Simulation summary

compound  symmetry  case  theory  remark  effective mass of electrons [m₀]  observed
BiSbTe$_{3}$  -  sheet  PBE+D3  -  0.09  -
InCsCl$_{4}$  No. 166  -  DFT-PBEsol  -  0.48  -
Ga$_{3}$PAsSb  No. 44  -  GLLB-SC  -  0.06  -
γ-Sn$_{3}$N$_{4}$  -  at 3 GPa  DFT-r2SCAN  -  0.13  -
LuLiK$_{2}$Cl$_{6}$  No. 166  -  DFT (LDA)  -  0.62  -
SnHf$_{3}$O$_{8}$  No. 215  -  revPBE  -  0.75  -
Ga$_{4}$Te$_{2}$SeS  No. 156  -  PBEsol+D3(BJ)  doubtful: the gap is so narrow that the bands may be inverted  0.08  -
BeCdSSe  No. 156  -  RPBE+U  -  0.17  -
GaBiO$_{3}$  No. 161  -0.75% biaxial strain in the (0001) plane  DFT-PBEsol  -  0.59  -
GaAlN2  P3m1  +0.8% biaxial strain in the (0001) plane  DFT-PBEsol  -  0.24  -
Ruddlesden-Popper ZrSr$_{2}$O$_{4}$  -  +1.6% biaxial strain in the (001) plane  RPBE  doubtful  0.58  -
La2PbTiO6  R-3  -  DFT-PBEsol  doubtful  2.69  -
CdPbS$_{2}$  No. 156  on the lattice of PbCdSe2  DFT-r2SCAN  -  0.36  -
AlScLa$_{2}$O$_{6}$  No. 123  -  DFT-PBE  -  0.66  -
rhombohedral LaGaO3  R-3c  -0.75% uniaxial strain along [0001]  DFT (LDA)  -  0.48  -
HgCl  No. 139  +2% biaxial strain in the (100) plane  r²SCAN+D3(BJ)  -  0.76  -
SnMg$_{4}$GeSi$_{2}$N$_{8}$  No. 1  -  DFT-PBEsol  -  0.29  -
Ga3Al3As5Sb  Cm  -1% biaxial strain in the (001) plane  DFT-PBE  -  0.06  -
In$_{3}$SrNaP$_{4}$  No. 215  -  DFT-PBE  doubtful: the gap is so narrow that the bands may be inverted  0.05  -
thortveitite-type In$_{2}$Si$_{2}$O$_{7}$  -  -1% biaxial strain in the (001) plane  DFT-PBE  -  0.34  -
CsLi3S2  P-3m1  -1% biaxial strain in the (0001) plane  DFT-r2SCAN  -  0.44  -
MgPbLi$_{2}$P$_{2}$O$_{8}$  No. 147  -  DFT (LDA)  -  0.72  -
SnS  -  sheet  DFT-PBEsol  doubtful  0.15  -
8H-SiC  -  +0.75% uniaxial strain along [11-20]  DFT-r2SCAN  -  0.38  unstrained SiC (phase not stated): electron mass 0.6 m_e (mean value)
GaYN$_{2}$  No. 156  -  r²SCAN+rVV10  -  0.15  -
AgNa$_{3}$H$_{4}$O$_{4}$  No. 8  -  RPBE  -  0.44  -
zincblende BP  -  -  GFN1-xTB (tight binding)  -  0.52  electron mass 0.67 m_e (zincblende, 300 K)
Al$_{3}$Y$_{2}$Sc$_{3}$N$_{8}$  No. 8  -2.4% biaxial strain in the (010) plane, other dimensions held  DFT-PBE  -  0.39  -
GaCuCl$_{2}$Br$_{2}$  No. 8  -  DFT (LDA)  doubtful  0.40  -
InGaB2N4  Pm  -  DFT-r2SCAN  -  0.28  -
ordered SnSe$_{1.25}$S$_{0.75}$  No. 8  +1% uniaxial strain along [100], other dimensions held  r²SCAN+D3(BJ)  -  0.37  -
CsCl-type CsH  No. 221  +2.25% shear strain between [110] and [001]  DFT-PBE  doubtful  0.38  -